[DD-RSH-CAM] InAl7N8 [Cm], B on Al's site, an ordered alloy, on the 4b site with 4 N neighbours at a mean 1.89 Å: nearest-neighbour B–N distance, charge state +4 = 1.44 angstrom, Δr(B) from the lattice site, q = +4 = 0.56 angstrom, nearest-neighbour B–N distance, charge state +3 = 1.46 angstrom, Δr(B) from the lattice site, q = +3 = 0.51 angstrom, nearest-neighbour B–N distance, charge state +1 = 1.50 angstrom, Δr(B) from the lattice site, q = +1 = 0.57 angstrom
[DD-RSH-CAM] w-AlN, boron at an interstitial site (Bᵢ): nearest-neighbour B–N distance, charge state -3 = 1.57 angstrom
[DD-RSH-CAM] β-Si₃N₄, boron at an interstitial site (Bᵢ) (remark: the guest may have taken a host atom's site): nearest-neighbour B–N distance, charge state +1 = 1.47 angstrom, nearest-neighbour B–N distance, charge state 0 = 1.49 angstrom
[HSE] Si2CN4 [Aea2], B on Si's site: nearest-neighbour B–N distance, charge state 0 = 1.48 angstrom, Δr(B) from the lattice site, q = 0 = 0.66 angstrom, nearest-neighbour B–N distance, charge state -1 = 1.56 angstrom, Δr(B) from the lattice site, q = -1 = 0.06 angstrom
[DD-RSH-CAM] wurtzite GaN [P63mc], B on N's site: nearest-neighbour B–N distance, charge state +4 = 1.49 angstrom, Δr(B) from the lattice site, q = +4 = 3.05 angstrom, nearest-neighbour B–Ga distance, charge state 0 = 2.03 angstrom, Δr(B) from the lattice site, q = 0 = 0.06 angstrom, nearest-neighbour B–Ga distance, charge state -1 = 1.99 angstrom, Δr(B) from the lattice site, q = -1 = 0.05 angstrom